Computed values

Formula, Symmetry, Method, Result
As3Be2CsMn2, Pmma, r²SCAN+rVV10, density ρ 4.82 g cm⁻³; energy above the lowest-energy combination of other phases 31 meV/atom; cohesive energy (E_coh) 3.52 eV/atom
Al8Cr4Y, I4/mmm, DFT-r2SCAN, density ρ 4.04 g cm⁻³; energy above the lowest-energy combination of other phases -4 meV/atom; cohesive energy (E_coh) 3.91 eV/atom; total density of states (TDOS) at EF 0.28 per eV per atom